Mn_2 cluster on the clean ZrN(100) surface, lowest-lying isomer found, unreacted with the support by r2SCAN+rVV10 (remark: this method missed its lab check) => binding energy per atom against isolated adatoms (positive if bound) 0.28 eV, energy to detach one atom as an isolated adatom 0.55 eV, binding energy per atom against free atoms (positive if bound) 2.40 eV
a 5-atom Sb cluster on TiN(111), with a full layer of NH in the places of the next N, lowest form found, unreacted with the surface by PBEsol (remark: the same calculation in r2SCAN+rVV10 missed its lab check; the intact adatom is only metastable; an idealized termination) => binding energy per atom against isolated adatoms (positive if bound) 1.43 eV, energy to detach one atom as an isolated adatom 1.04 eV
a 5-atom Bi cluster on bare rutile TiO2(110), lowest form found, unreacted with the surface by r2SCAN+rVV10 (remark: this method missed its lab check; depends on the slab's thickness) => binding energy per atom against isolated adatoms (positive if bound) 1.32 eV, energy to detach one atom as an isolated adatom 1.50 eV, binding energy per atom against free atoms (positive if bound) 2.26 eV, energy to split into adsorbed clusters of 3 and 2 atoms 1.67 eV
2-atom Al cluster on the bare, p(2×2)-reconstructed Ge(100) surface with buckled dimers, lowest-lying isomer found, unreacted with the support by PBEsol (remark: the same calculation in r2SCAN+rVV10 missed its lab check; may include a change of the surface itself; the intact adatom is only metastable) => binding energy per atom against isolated adatoms (positive if bound) 0.59 eV, energy to detach one atom as an isolated adatom 1.19 eV
a 2-atom Zn cluster on bare GaN(10-10), lowest form found, unreacted with the surface by PBEsol (remark: the same calculation in r2SCAN+rVV10 missed its lab check) => binding energy per atom against isolated adatoms (positive if bound) 0.01 eV, energy to detach one atom as an isolated adatom 0.01 eV, energy per atom relative to the bulk metal 0.55 eV, binding energy per atom against free atoms (positive if bound) 1.03 eV
cluster of 2 Ru atoms on Si(111) terminated by a single H on each top Si atom, minimum-energy geometry found, adsorbate–surface reaction allowed by HSE06+D3(BJ)//r2SCAN+rVV10 (remark: the same calculation in r2SCAN+rVV10 missed its lab check; an atom lies within the surface; the lowest form lies wholly beneath the top layer; it reacts with the surface, and a lower structure may well be missing) => binding energy per atom against isolated adatoms (positive if bound) 0.23 eV, binding energy per atom against free atoms (positive if bound) 4.76 eV
Mn_2/WC(0001)-W (clean surface, W-terminated), lowest-lying isomer found, unreacted with the support by PBEsol (remark: the same calculation in r2SCAN+rVV10 missed its lab check) => binding energy per atom against isolated adatoms (positive if bound) 0.11 eV, energy to detach one atom as an isolated adatom 0.21 eV, binding energy per atom against free atoms (positive if bound) 3.60 eV
a 4-atom Zn cluster on Mo(110), with half a layer of O in threefold hollows (2×1), lowest form found, unreacted with the surface by PBEsol (remark: the same calculation in r2SCAN+rVV10 missed its lab check; a larger cell may hold a lower, longer shape; rests on an intact structure that is metastable against reacting with the surface; the flat form isn't level) => binding energy per atom against isolated adatoms (positive if bound) 0.15 eV, energy to detach one atom as an isolated adatom -0.13 eV, energy per atom relative to the bulk metal 0.39 eV, binding energy per atom against free atoms (positive if bound) 1.19 eV, energy to split into adsorbed clusters of 2 and 2 atoms -0.12 eV
Co_2 cluster on the clean m-WO3(001) surface, lowest-lying isomer found, unreacted with the support by r2SCAN+rVV10 (remark: this method missed its lab check; may include a change of the surface itself; an atom lies within the surface) => binding energy per atom against isolated adatoms (positive if bound) -0.48 eV, energy to detach one atom as an isolated adatom -0.95 eV
2-atom zinc cluster supported on monolayer PtSe2 in the 1T phase, lowest-lying isomer found, unreacted with the support by r2SCAN+rVV10 (remark: this method missed its lab check) => binding energy per atom against isolated adatoms (positive if bound) 0.14 eV, energy to detach one atom as an isolated adatom 0.27 eV, energy per atom relative to the bulk metal 1.21 eV, binding energy per atom against free atoms (positive if bound) 0.47 eV
bismuth cluster of 3 atoms on Ru(0001) precovered with a complete H layer in fcc threefold hollows, lowest-lying isomer found, unreacted with the support by PBEsol (remark: the same calculation in r2SCAN+rVV10 missed its lab check; includes the adatoms' reaction with the surface's H) => binding energy per atom against isolated adatoms (positive if bound) -0.08 eV, energy to detach one atom as an isolated adatom -0.17 eV
cluster of 4 Mg atoms on the clean β-Si3N4(0001) surface, lowest-lying isomer found, unreacted with the support by PBEsol (remark: the same calculation in r2SCAN+rVV10 missed its lab check; the intact adatom is only metastable; the surface is metastable, as it has a lower form) => binding energy per atom against isolated adatoms (positive if bound) 0.03 eV
a 2-atom Ag cluster on bare RuO2(110), lowest form found, unreacted with the surface by r2SCAN+rVV10 (remark: this method missed its lab check; the slab's magnetism may be an artefact; a cluster changed between flat and heaped in this method) => binding energy per atom against isolated adatoms (positive if bound) 0.59 eV, energy to detach one atom as an isolated adatom 1.18 eV, energy per atom relative to the bulk metal 0.87 eV, binding energy per atom against free atoms (positive if bound) 2.30 eV
3-atom manganese cluster supported on monolayer HfS2 in the 1T phase, lowest-lying isomer found, unreacted with the support by PBEsol (remark: the same calculation in r2SCAN+rVV10 missed its lab check; a cluster changed between flat and heaped in this method; its magnetic state differs between methods; the flat form isn't level) => binding energy per atom against isolated adatoms (positive if bound) -0.27 eV, energy to detach one atom as an isolated adatom -0.09 eV, binding energy per atom against free atoms (positive if bound) 3.14 eV
Fe_6 on α-cristobalite SiO2(101) with 4.9 F/nm², lowest-lying isomer found, unreacted with the support by rev-vdW-DF2 (remark: the same calculation in r2SCAN+rVV10 missed its lab check) => binding energy per atom against isolated adatoms (positive if bound) 2.57 eV, energy per atom relative to the bulk metal 2.30 eV, binding energy per atom against free atoms (positive if bound) 2.73 eV
cluster of 2 gold atoms on hydroxylated monoclinic HfO2(-111) with 2.3 terminal OH per nm² and 2.3 bridging OH per nm², lowest-lying isomer found, unreacted with the support by HSE06+D3(BJ)//r2SCAN+rVV10 (remark: the same calculation in r2SCAN+rVV10 missed its lab check) => binding energy per atom against isolated adatoms (positive if bound) 1.24 eV, energy to detach one atom as an isolated adatom 2.49 eV, binding energy per atom against free atoms (positive if bound) 2.24 eV